Simulation summary

amorphous InGaZnO4 (cooled at 3 K/ps), Ga atom (bonded to 4 O at 1.82 to 1.90 Å), defect-free, quenched sample 8 by HSE06 on r2SCAN geometries (remark: such values missed their lab check; a learned potential made the glass) => ⁷¹Ga C_Q 14.1 MHz